compound & symmetry & system & theory & remark & near-Fermi-level density of states (DOS, window half-width ≈ 0.2 eV) [states/eV per atom] \\
\hline
In$_2$B$_2$As$_3$Sb & Fmm2, #42 & under 2 GPa pressure & GGA-PBEsol & doubtful: it relaxed to a cell whose proportions differ from the given one's by over 8% & 0.351 \\
hexagonal niobium disilicide & - & - & GGA-PBEsol & - & 0.391 \\